HSE06 hybrid DFT run on amorphous Si95Y5 oxynitride with 24% N (remark: a learned potential made the glass) finished: calculated gap with tail states = 4.841 eV
HSE06 hybrid DFT run on amorphous 59.2SiO2-24.6Y2O3-16.2Al2O3 (mol%) (remark: a learned potential made the glass) finished: calculated gap with tail states = 5.613 eV
r2SCAN meta-GGA run on amorphous Si92Al8 oxide (remark: a learned potential made the glass) finished: calculated gap with tail states = 5.355 eV
r2SCAN meta-GGA run on a-Al0.55Si0.45O0.936N0.526 (remark: a learned potential made the glass) finished: calculated gap with tail states = 3.330 eV
HSE06 hybrid DFT run on amorphous 53.4La2O3-19Al2O3-27.6SiO2 (mol%) (remark: a learned potential made the glass) finished: calculated gap with tail states = 5.330 eV
HSE06 hybrid DFT run on a-Si0.5Ta0.44Ti0.06O1.903N0.211 (remark: a learned potential made the glass) finished: calculated gap with tail states = 4.384 eV
HSE06 hybrid DFT run on amorphous 42.7Al2O3-28.2Ta2O5-17.1SiO2-12SrO (mol%) (remark: a learned potential made the glass) finished: calculated gap with tail states = 4.929 eV
HSE06 hybrid DFT run on amorphous 63SiO2-29.5La2O3-7.5Al2O3 (mol%) (remark: a learned potential made the glass) finished: calculated gap with tail states = 5.682 eV
HSE06 hybrid DFT run on amorphous 43.9Al2O3-46SiO2-10.1TiO2 (mol%) (remark: a learned potential made the glass) finished: calculated gap with tail states = 4.785 eV
HSE06 hybrid DFT run on amorphous 45.6Al2O3-40SiO2-14.4Y2O3 (mol%) (remark: a learned potential made the glass) finished: calculated gap with tail states = 5.299 eV
HSE06 hybrid DFT run on amorphous Si44Ta32Y24 oxide (remark: a learned potential made the glass) finished: calculated gap with tail states = 5.139 eV
HSE06 hybrid DFT run on a-Si0.86Ta0.14O1.455N0.41 (remark: a learned potential made the glass) finished: calculated gap with tail states = 3.585 eV
HSE06 hybrid DFT run on a-Al0.48Si0.42Sr0.1O1.378N0.188 (remark: a learned potential made the glass) finished: calculated gap with tail states = 4.615 eV
r2SCAN meta-GGA run on amorphous Si-Sc-Mg-Al-O-N (cation ratio Si:Sc:Mg:Al = 68:14:10:8, N/(N+O) = 0.23) (remark: a learned potential made the glass) finished: calculated gap with tail states = 3.229 eV
HSE06 hybrid DFT run on amorphous 37.9Al2O3-62.1SiO2 (mol%) (remark: a learned potential made the glass) finished: calculated gap with tail states = 5.444 eV
HSE06 hybrid DFT run on amorphous Si84Sc16 oxynitride with 35% N (remark: a learned potential made the glass) finished: calculated gap with tail states = 4.571 eV
r2SCAN meta-GGA run on amorphous Al61Si39 oxynitride with 14% N (remark: a learned potential made the glass) finished: calculated gap with tail states = 3.614 eV
HSE06 hybrid DFT run on amorphous Si76Y14Al10 oxide (remark: a learned potential made the glass) finished: calculated gap with tail states = 6.049 eV
r2SCAN meta-GGA run on amorphous 75SiO2-25Al2O3 (mol%) (remark: a learned potential made the glass) finished: calculated gap with tail states = 4.636 eV
HSE06 hybrid DFT run on a-Si0.7Sc0.24Ti0.06O0.999N0.587 (remark: a learned potential made the glass) finished: calculated gap with tail states = 3.428 eV
r2SCAN meta-GGA run on amorphous 86.4SiO2-10.2La2O3-3.4Y2O3 (mol%) (remark: a learned potential made the glass) finished: calculated gap with tail states = 4.551 eV
r2SCAN meta-GGA run on amorphous Mg56Si44 oxynitride with 39% N (remark: a learned potential made the glass) finished: calculated gap with tail states = 3.139 eV
HSE06 hybrid DFT run on amorphous 86.2SiO2-6.4Ta2O5-7.4TiO2 (mol%) (remark: a learned potential made the glass) finished: calculated gap with tail states = 5.342 eV
HSE06 hybrid DFT run on a-Si0.69Sr0.31O0.935N0.503 (remark: a learned potential made the glass) finished: calculated gap with tail states = 4.236 eV
HSE06 hybrid DFT run on amorphous 66.7SiO2-27.3Y2O3-6Al2O3 (mol%) (remark: a learned potential made the glass) finished: calculated gap with tail states = 5.677 eV
HSE06 hybrid DFT run on a-Si0.85Sc0.15O1.238N0.458 (remark: a learned potential made the glass) finished: calculated gap with tail states = 4.529 eV
r2SCAN meta-GGA run on amorphous 67.5SiO2-32.5La2O3 (mol%) (remark: a learned potential made the glass) finished: calculated gap with tail states = 4.541 eV
HSE06 hybrid DFT run on a-Si₀.₉₃Mg₀.₀₇O₁.₄₅N₀.₃₂ (remark: a learned potential made the glass) finished: calculated gap with tail states = 4.988 eV
HSE06 hybrid DFT run on amorphous 82.4SiO2-17.6Al2O3 (mol%) (remark: a learned potential made the glass) finished: calculated gap with tail states = 6.002 eV
HSE06 hybrid DFT run on a-Zr33.33O66.67 (remark: a learned potential made the glass) finished: calculated gap with tail states = 5.21 eV
r2SCAN meta-GGA run on amorphous Si51Al49 oxynitride with 21% N (remark: a learned potential made the glass) finished: calculated gap with tail states = 3.976 eV
HSE06 hybrid DFT run on a-Si0.48Y0.31La0.13Ti0.08O1.043N0.491 (remark: a learned potential made the glass) finished: calculated gap with tail states = 3.596 eV